Simulation summary

Compound	Space group	System	Method	Remark	Enthalpy of formation [eV per atom]
Ag5Cu3	I4mm	-	MS0	doubtful: it includes the strain energy of another functional's geometry	0.08
SnW₂O₈	P3̄m1, #164	-	rev-vdW-DF2	-	-2.04
Sc₄In₃N₇	I4/mmm, #139	57% unlike-species pairs, I4/mmm ordering	PET-OMat-S+D3(BJ) (machine-learned potential)	-	-1.12
Hf₂ZnC	Cmcm, #63	-	PBEsol	-	-0.67
Si₇Ge₂Sn₅	R3m, #160	-	SOGGA11	-	0.12
HoCo₃Cu₂	P6/mmm, #191	-	PBEsol	-	-0.06
CaWF₆	Fm3̄m, #225	-	LDA	doubtful: it includes the strain energy of another functional's geometry	-3.05
HfPdNiAl	F4̄3m, #216	-	LDA	-	-0.72